zincblende zinc selenide (F-43m), As incorporated on the Se sublattice, M_tot = 0 μ_B at q = +1, M_tot = 1 μ_B at q = 0 | HISS + one-dimensional multiphonon theory with HSE06 coupling (remark: a lower electronic state was found; one vibration describes it poorly; such values missed their lab check badly, and real capture can be far faster) | direct nonradiative multiphonon hole capture cross section at T = 300 K, initial charge state 0: 6.4e-16 cm²
cubic scandium oxide, pair made of a vacancy on the O sublattice and Al incorporated on the Sc sublattice, charge +1, C1 symmetry, atom: the defect's Al, with 5 O as neighbours | PBEsol at r2SCAN's lattice | Einstein frequency along the stiffest axis (all other atoms fixed): 412 cm^-1
rhodium (100) surface, bare before adsorption, with 13.9 × 10¹⁴ I atoms/cm² adsorbed, reaction 1/2 I2(g) → I(surface), lateral cell area of 1.15 nm² | rev-vdW-DF2//r2SCAN+rVV10 (remark: r2SCAN+rVV10 missed its lab check; a rebuilt layer, which a real surface needn't reach; r2SCAN+rVV10's magnetism here may be an artefact) | average ΔE of reaction over the coverage range from zero to the present coverage: -1.26 eV | mean energy change of the reaction on going from 10.5 nm⁻² to this coverage: -0.33 eV
an antiparallel bilayer of MgBr2 on ZrSe2 in AbC CbA stacking, sites lettered from the bottom, anions in capitals, strained to a common lattice | rev-vdW-DF2 (remark: not checked against measurements; sensitive to the choice of valence shells) | energy referenced to the AbC AcB stacking order: 62.90 meV per unit cell | vdW gap d_vdW (atomic plane to atomic plane): 3.737 Å